DFT results

| Compound | System | Theory | Remark | Result |
|---|---|---|---|---|
| bare Si(100), with buckled dimers (p(2×2)) | surface Si atom (bonded to 3 Si, and to O of the adsorbate; 0.3 Å below the adsorbate-free surface's top heavy atom) beside reacted SOCl2 (split into OS (on Si) and 2 × Cl (on Si)), coverage 0.85 per nm² | HSE06 ΔSCF on r2SCAN+rVV10 geometries | its lab check passed, but had no case like this; other products may be lower | Si 2p3/2 XPS peak position on a binding-energy scale zeroed at the adsorbate-free surface's vacuum level and calibrated with one measured line 105.17 eV; Si 2p3/2 binding energy shift relative to the substrate peak 0.88 eV |
| dehydrated a-SiO2 surface carrying free OH groups (1.4 per nm²) alongside strained, exposed Si atoms | surface Si atom (bonded to 4 O, and to F of the adsorbate; 1.5 Å below the adsorbate-free surface's top heavy atom) beside intact adsorbed HfF4, coverage 0.69 per nm² | r2SCAN ΔSCF on r2SCAN+rVV10 geometries | its lab check passed, but had no case like this; one small patch, and a learned potential made the glass; the surface is metastable, as it has a lower form; partly dissociated, with a bond stretched by over 18%; at best metastable, as a reacted form is lower | Si 2p3/2 XPS peak position on a binding-energy scale zeroed at the adsorbate-free surface's vacuum level and calibrated with one measured line 110.02 eV; Si 2p3/2 binding energy shift relative to the substrate peak 1.21 eV; ΔBE_initial(Si 2p3/2) vs. substrate peak 1.30 eV; relaxation contribution to the Si 2p3/2 chemical shift with respect to the substrate peak -0.09 eV |